Simulation summary

GeBiSe3 [R-3]
functional: optB88-vdW
computed smallest direct gap: 0.322 eV

Na3Ag2AuF6 [C2/m, #12], +0.8% equibiaxial strain in (001)
functional: DFT-PBEsol
computed band gap: 2.00 eV

zinc-blende AlP [F-43m, #216]
functional: r²SCAN+D3(BJ)
energy of formation: -0.74 eV per atom
experiment: formation enthalpy -39.3 kcal/mol (298 K)

Sr2MgP2 [Cmc21, #36]
functional: DFT-PBEsol
hole mass (harmonic mean over directions): 0.557 m_e
shear modulus (Hill average): 29.86 GPa
Young's modulus (Hill average): 73.98 GPa
Poisson's ratio (Hill average): 0.239
longitudinal speed of sound in a polycrystal: 5.117 km/s

ScCuSnS3 [Cmc21, #36]
functional: SevenNet-0+D3(BJ) (machine-learned potential)
volume: 19.1 Å³ per atom

Ti2MoC2Si [P3m1, #156]
functional: PET-MAD-S 1.6 (machine-learned potential)
shear modulus (Hill average): 101.7 GPa
Young's modulus (Hill average): 257.8 GPa
elastic constant C11: 275.9 GPa
elastic constant C12: 98.81 GPa
elastic constant C13: 154.1 GPa
elastic constant C33: 324.7 GPa

PbSiO4 [Cmmm, #65]
functional: RPA@r²SCAN
energy of formation: -1.71 eV per atom

La3LuS6 [P3m1, #156]
functional: r²SCAN+SOC
mean electron mass: 0.81 electron masses